Calculations on a single W-for-Nb substitution 4.1 Å under the terminating Si plane of NbSi2(10-12) with RPBE on rescaled rev-vdW-DF2 geometries (remark: the same calculation in rev-vdW-DF2 missed its lab check on pure metals) yield an E_f(W_Nb) with respect to solid W and Nb of 0.72 eV.

Calculations on Si-terminated C54-TiSi2(111) with one Ti atom 1.8 Å below the surface replaced by Sn (indexed with a < b < c, Sn off-site after relaxation) with BEEF-vdW on rescaled rev-vdW-DF2 geometries (remark: the same calculation in rev-vdW-DF2 missed its lab check on pure metals; the clean surface is partly reconstructed; metastable, as the impurity lies lower away from the site) yield a ΔE_sub for host + α-Sn(s) → Sn-substituted host + Ti(s) of 3.43 eV and an energy of segregation from the corresponding site 4.7 Å deep to this site (negative if favorable) of -1.31 eV.

With r²SCAN+rVV10 on rescaled rev-vdW-DF2 geometries, we obtain for oxygen replacing one tantalum atom 3.7 Å below the nitrogen-terminated (10-11) face of ε-phase TaN (O moves off-site on relaxation) (remark: the same calculation in rev-vdW-DF2 missed its lab check on pure metals; metastable, as a structure with a displaced host atom lies over 1 eV lower) an E_f(O_Ta) referenced to H2O(g) − H2(g) and solid Ta of 3.81 eV.

With RPBE on rescaled rev-vdW-DF2 geometries, we obtain for a single Ag_Ru defect on a site 2.3 Å under the stepped (10-15) surface of Ru (remark: the same calculation in rev-vdW-DF2 missed its lab check on pure metals) an E_f(Ag_Ru) with respect to solid Ag and Ru of 1.92 eV and an energy of segregation from the corresponding site 3.9 Å deep to this site (negative if favorable) of 0.18 eV.

With RPBE on rescaled rev-vdW-DF2 geometries, we obtain for Cu_Rh in the outermost atomic layer of Rh(110) (remark: the same calculation in rev-vdW-DF2 missed its lab check on pure metals) an E_f(Cu_Rh) with respect to solid Cu and Rh of -0.25 eV and an energy of segregation from the corresponding site 5.2 Å deep to this site (negative if favorable) of -0.51 eV.

Calculations on Al/Sc-terminated Al3Sc(111) with one Al atom 4.9 Å below the surface replaced by Ag with rev-vdW-DF2 (remark: this method missed its lab check on pure metals) yield an E_f(Ag_Al) with respect to solid Ag and Al of 0.28 eV.

With rev-vdW-DF2, we obtain for a single Sn_Ir defect on a site 4.6 Å under the stepped (211) surface of Ir (remark: this method missed its lab check on pure metals) a ΔE_sub for host + α-Sn(s) → Sn-substituted host + Ir(s) of 0.83 eV.

With BEEF-vdW on rescaled rev-vdW-DF2 geometries, we obtain for substitutional Cu at a top-layer Si site of Ni/Si-terminated NiSi(111) (lattice parameters b < a < c) (remark: the same calculation in rev-vdW-DF2 missed its lab check on pure metals) an E_f(Cu_Si) with respect to solid Cu and Si of 0.68 eV and an energy of segregation from the corresponding site 4.9 Å deep to this site (negative if favorable) of -0.42 eV.